Calculated properties

GaGeMn₂Ni₆ (R-3m); revTPSS; maximum atomic magnetic moment μ_max: 2.70 Bohr magnetons; Js: 0.18 T; magnitude of the spin polarization at the Fermi level: 11 %
CoGaNbO6 (Pna21); r²SCAN+U; maximum atomic magnetic moment μ_max: 0.81 Bohr magnetons; Js: 0.00 T; energetic preference for ferromagnetism over the lowest-lying alternative ordering: -3 meV per magnetic atom
S₂SeTi₂ (Cmc2₁); r²SCAN+rVV10 (remark: the magnetic order is undecided); maximum atomic magnetic moment μ_max: 0.41 Bohr magnetons; Js: 0.00 T; magnitude of the spin polarization at the Fermi level: 0.00 %; energetic preference for ferromagnetism over the lowest-lying alternative ordering: -2 meV per magnetic atom
K₃MnO₃ (P2₁/c); r²SCAN; maximum atomic magnetic moment μ_max: 2.97 Bohr magnetons; Js: 0.00 T; energetic preference for ferromagnetism over the lowest-lying alternative ordering: -43 meV per magnetic atom
Ni3NbO6 (P21/c); r²SCAN+U; maximum atomic magnetic moment μ_max: 1.67 Bohr magnetons; Js: 0.11 T; energetic preference for ferromagnetism over the lowest-lying alternative ordering: -39 meV per magnetic atom
Al₂CaMnO₆ (C2/c); r²SCAN+U (remark: the magnetic order is undecided); maximum atomic magnetic moment μ_max: 2.57 Bohr magnetons; Js: 0.32 T; energetic preference for ferromagnetism over the lowest-lying alternative ordering: 0.0 meV per magnetic atom
Al₃GeMn (Imm2); r²SCAN; maximum atomic magnetic moment μ_max: 3.45 Bohr magnetons; Js: 0.02 T; magnitude of the spin polarization at the Fermi level: 3 %; energetic preference for ferromagnetism over the lowest-lying alternative ordering: -96 meV per magnetic atom
GaMn (P2₁); r²SCAN; maximum atomic magnetic moment μ_max: 3.52 Bohr magnetons; Js: 0.00 T; magnitude of the spin polarization at the Fermi level: 0.00 %; energetic preference for ferromagnetism over the lowest-lying alternative ordering: -39.4 meV per magnetic atom; vs expt.: GaMn (L1_0, P4/mmm): saturation magnetisation = 0.78 T
V2Cr3Si (P-1); r²SCAN; maximum atomic magnetic moment μ_max: 2.43 Bohr magnetons; Js: 0.00 T; magnitude of the spin polarization at the Fermi level: 0.00 %
MnO₄Sb (I4₁md); r²SCAN+U (remark: the magnetic order is undecided); maximum atomic magnetic moment μ_max: 3.40 Bohr magnetons; Js: 0.71 T; magnitude of the spin polarization at the Fermi level: 100 %; energetic preference for ferromagnetism over the lowest-lying alternative ordering: 1.9 meV per magnetic atom
Ca₃Co₂O₅ (C2); r²SCAN+U; maximum atomic magnetic moment μ_max: 2.41 Bohr magnetons; Js: 0.00 T; energetic preference for ferromagnetism over the lowest-lying alternative ordering: -83 meV per magnetic atom
As₂BaFeO₈ (C2/m); r²SCAN+U; maximum atomic magnetic moment μ_max: 3.39 Bohr magnetons; Js: 0.00 T; energetic preference for ferromagnetism over the lowest-lying alternative ordering: -11 meV per magnetic atom
Al₆BeNaNi₄O₁₈ (P2₁/m); r²SCAN; maximum atomic magnetic moment μ_max: 1.95 Bohr magnetons; Js: 0.00 T; energetic preference for ferromagnetism over the lowest-lying alternative ordering: -39 meV per magnetic atom
Fe7Ge (I4/mmm); r²SCAN; maximum atomic magnetic moment μ_max: 2.91 Bohr magnetons; Js: 2.23 T; magnitude of the spin polarization at the Fermi level: 32 %; energetic preference for ferromagnetism over the lowest-lying alternative ordering: 85 meV per magnetic atom
NaAg3RuO5 (C2/m); r²SCAN; maximum atomic magnetic moment μ_max: 1.34 Bohr magnetons; Js: 0.00 T; energetic preference for ferromagnetism over the lowest-lying alternative ordering: -70.3 meV per magnetic atom
FePb₂Sb (P-1); r²SCAN+rVV10; maximum atomic magnetic moment μ_max: 2.83 Bohr magnetons; magnitude of the spin polarization at the Fermi level: 22 %